Simulation summary

intermediate of the gas-phase ligand exchange Hf(N(CH3)2)3Cp + BH3 → HfH(N(CH3)2)2Cp + BH2N(CH3)2, spin multiplicity 1, containing both the breaking and the forming bonds | ωB97X-D3(BJ) | B-N bond distance (bond that forms during the reaction) 1.55 Å | B-N Mayer bond order (bond formed by the reaction) 0.83
reactant complex of the gas-phase ligand exchange Ru(Me-amd)2(CO)2 + BCl3 → Ru(Me-amd)Cl(CO)2 + BCl2N(C(CH3)(NCH3))(CH3), singlet; Me-amd: N,N'-dimethylacetamidinate | ωB97X-D3(BJ) | B-N bond distance (bond that forms during the reaction) 1.58 Å | B-N Mayer bond order (bond formed by the reaction) 0.83